Q: What does G0W0@ωB97X-D3(BJ)//ωB97X-D3(BJ) give for gaseous MoCl5(NHtBu) (name: (tert-butylamido)pentachloromolybdenum) (remark: not checked against measurements)?
A: The binding energy of occupied level 25 (counted from the highest, with levels of like energy grouped) is 24.5 eV, the binding energy of occupied level 26 (counted from the highest, with levels of like energy grouped) is 24.9 eV, the binding energy of occupied level 27 (counted from the highest, with levels of like energy grouped) is 25.2 eV and the binding energy of occupied level 28 (counted from the highest, with levels of like energy grouped) is 28.5 eV.